{"formula": "Ga₃TeSeS", "case": "2D sheet", "xc": "PBEsol", "electron affinity [eV]": 3.77}